DFT results

According to r²SCAN+D4, ZnPt2Te2 (R-3m) has a total magnetic moment per atom of 0.0 μB per atom. At the r²SCAN+rVV10 level, AgTe2 (P-3m1) shows a total magnetic moment per atom of 0.0 μB per atom. According to r²SCAN, NiV2O6 (P21/c) has a total magnetic moment per atom of 0.0 μB per atom. According to r²SCAN+rVV10, monoclinic InSb3Te6 (P21/m, #11) has a total magnetic moment per atom of 0.0 μB per atom. At the r²SCAN level, Li3AuZnGaAs3 (C2221) shows a total magnetic moment per atom of 0.0 μB per atom. According to r²SCAN+U, orthorhombic Cu2O5Pr2 (Pbam, #55) (remark: 4f moments left out) has a total magnetic moment per atom of 0.0 μB per atom. According to r²SCAN, orthorhombic Ba4Ga2H2Li2P4S2Sr (Imm2, #44) has a total magnetic moment per atom of 0.0 μB per atom. According to r²SCAN+rVV10, cubic CdSiSr (F-43m, #216) has a total magnetic moment per atom of 0.0 μB per atom. At the r²SCAN+rVV10 level, Li2CdSi (P63/mmc) shows a total magnetic moment per atom of 0.0 μB per atom. At the HSE level, LiNbTcBi (F-43m) shows a total magnetic moment per atom of 0.0 μB per atom. At the r²SCAN level, tetragonal Fe3Ni (P4/mmm, #123) shows a total magnetic moment per atom of 2.3 μB per atom. According to r²SCAN, spinel GeN4Sn2 has a total magnetic moment per atom of 0.0 μB per atom. At the r²SCAN level, Cs2RbCa2VMo2O12 (Cc) shows a total magnetic moment per atom of 0.0 μB per atom. According to r²SCAN, cubic LiLuSn (F-43m, #216) has a total magnetic moment per atom of 0.0 μB per atom. According to r²SCAN, rhombohedral Na2O6TaW (R-3, #148) has a total magnetic moment per atom of 0.0 μB per atom. At the HSE level, Cs2Li2TiO4 (P-1) shows a total magnetic moment per atom of 0.0 μB per atom. At the r²SCAN+D4 level, tetragonal xenon(II) fluoride (I4/mmm, #139) shows a total magnetic moment per atom of 0.0 μB per atom. At the r²SCAN level, tetragonal F2O3Ti2 (I41/amd, #141) shows a total magnetic moment per atom of 0.0 μB per atom. At the r²SCAN level, HfSi2O3N2 (Pbam) shows a total magnetic moment per atom of 0.0 μB per atom. According to r²SCAN+rVV10, zinc-blende LiF (F-43m) has a total magnetic moment per atom of 0.0 μB per atom. At the r²SCAN level, hexagonal Al3Ga2O11SrTa (P63mc, #186) shows a total magnetic moment per atom of 0.0 μB per atom. At the HSE level, Cu9Cd3SnSb3Se12S (R3) shows a total magnetic moment per atom of 0.0 μB per atom. According to r²SCAN+rVV10, InMo3Re3Te8 (R3) has a total magnetic moment per atom of 0.0 μB per atom. According to r²SCAN+rVV10, hexagonal ordered In0.25Ga0.75S (P63/mmc, #194) has a total magnetic moment per atom of 0.0 μB per atom. At the r²SCAN level, tetragonal In2P4SnZn (P-42m, #111) shows a total magnetic moment per atom of 0.0 μB per atom. At the r²SCAN+rVV10 level, rhombohedral Ag3O4Rb10 (R-3m, #166) shows a total magnetic moment per atom of 0.0 μB per atom. At the r²SCAN level, AcPtSb (P63/mmc) shows a total magnetic moment per atom of 0.0 μB per atom. According to r²SCAN+rVV10, Ca2PdV2O8 (C2/m) has a total magnetic moment per atom of 0.0 μB per atom. According to r²SCAN, BaSr3Be4Si4 (P-3m1) has a total magnetic moment per atom of 0.0 μB per atom. At the r²SCAN level, tetragonal Al4Zn (I4/m, #87) shows a total magnetic moment per atom of 0.0 μB per atom. At the r²SCAN level, ZnSc8Hf6N15 (R-3m) shows a total magnetic moment per atom of 0.0 μB per atom. According to r²SCAN+rVV10, orthorhombic barium sulphate (Pnma, #62) has a total magnetic moment per atom of 0.0 μB per atom.